Crystal, Space group, Functional, Enthalpy of mixing ΔH_mix from the P3m1 end members Rb2Sn2SbBi and Rb2Ge2SbBi [meV atom⁻¹]
ordered Rb2Sn0.5Ge1.5SbBi, Cm, hybrid DFT (HSE06), 9.894